Simulation summary

LiNi2Sn (Fm-3m) was studied in DFT (r2SCAN), where its density equals 7.69 g/cm³, its energy above competing phases equals 20 meV/atom, its cohesive energy equals 3.76 eV/atom and its states at Fermi level equals 0.57 per eV per atom. Cu2HgSe3 (No. 9) was studied in r2SCAN+rVV10, where its density equals 6.98 g/cm³, its energy above competing phases equals 36 meV/atom, its cohesive energy equals 3.03 eV/atom and its states at Fermi level equals 0.66 per eV per atom. Within r2SCAN+rVV10, Ra5V3O12F (No. 176) is found to have a density of 6.32 g/cm³, an energy above competing phases of 16 meV/atom and a cohesive energy of 5.96 eV/atom. CaBi2O4 (No. 12) was studied in r2SCAN+rVV10, where its density equals 7.33 g/cm³, its energy above competing phases equals 24 meV/atom and its cohesive energy equals 4.57 eV/atom. Chevrel-phase Mo3S4 was studied in DFT (r2SCAN), where its density equals 5.11 g/cm³, its energy above competing phases equals 51 meV/atom, its cohesive energy equals 4.87 eV/atom and its states at Fermi level equals 0.57 per eV per atom. In the lab, it shows a density of 5.2 g/cm³ (X-ray density from lattice parameters). LiSrIn4 (No. 71) was studied in r2SCAN+rVV10, where its density equals 5.74 g/cm³, its energy above competing phases equals 27 meV/atom, its cohesive energy equals 2.78 eV/atom and its states at Fermi level equals 0.24 per eV per atom. Within DFT (r2SCAN), Pa15NbN16 (Im-3m) (no spin) is found to have a density of 13.25 g/cm³, a cohesive energy of 7.27 eV/atom and a states at Fermi level of 0.422 per eV per atom. Cr3GeC (No. 63) was studied in DFT (r2SCAN), where its density equals 6.77 g/cm³, its energy above competing phases equals -6 meV/atom, its cohesive energy equals 4.43 eV/atom and its states at Fermi level equals 0.45 per eV per atom. Ag2GeTe2S (No. 36) was studied in DFT (r2SCAN), where its density equals 5.69 g/cm³, its energy above competing phases equals 48 meV/atom and its cohesive energy equals 2.97 eV/atom. Within DFT (r2SCAN), Ho2HgO4 (No. 12) is found to have a density of 9.08 g/cm³ and an energy above competing phases of -17 meV/atom. TbFeSi2 (No. 63) was studied in DFT (r2SCAN), where its density equals 6.70 g/cm³, its energy above competing phases equals 22 meV/atom and its states at Fermi level equals 0.29 per eV per atom. Within DFT (PBEsol), Zr2O (No. 149) is found to have a density of 7.05 g/cm³, an energy above competing phases of 32 meV/atom and a states at Fermi level of 0.41 per eV per atom. Within DFT (r2SCAN), GdBiS3 (Pnma) is found to have a density of 6.41 g/cm³, an energy above competing phases of 39 meV/atom and a cohesive energy of 4.37 eV/atom. CeNi2Al5 (No. 71) was studied in DFT (r2SCAN), where its density equals 4.90 g/cm³, its energy above competing phases equals -23 meV/atom, its cohesive energy equals 4.52 eV/atom and its states at Fermi level equals 0.40 per eV per atom. Within r2SCAN+rVV10, LaCr4N4 (No. 87) is found to have a density of 6.70 g/cm³, an energy above competing phases of 76 meV/atom, a cohesive energy of 5.16 eV/atom and a states at Fermi level of 0.18 per eV per atom. Within r2SCAN+rVV10, ZnAlON (No. 26) is found to have a density of 4.64 g/cm³, an energy above competing phases of -3 meV/atom and a cohesive energy of 5.00 eV/atom.